{"formula": "Sr-Pd-Cu compound Sr2Pd5Cu5", "sg": "Pmmm", "xc": "DFT (r2SCAN)", "resistivity times mean free path along worst axis [×10⁻¹⁶ Ω m²]": 17.8}
{"formula": "RbBa2Nb3O10", "sg": "P4/mmm", "xc": "DFT (r2SCAN)", "calculated least direct gap [eV]": 2.32}
{"formula": "lanthanum zinc aluminum germanide (La2Zn4Al3Ge)", "sg": "P-4m2", "xc": "DFT (r2SCAN)", "width of hyperbolic range [eV]": 0.00, "mean interband ε2 from 800 to 2500 nm": 42}
{"formula": "Cl7 Nb3 Po1", "sg": "P63mc", "xc": "r2SCAN+rVV10", "nearest neighbours (Nb–Cl) [Å]": 2.43, "nearest neighbours (Nb–Po) [Å]": 2.79}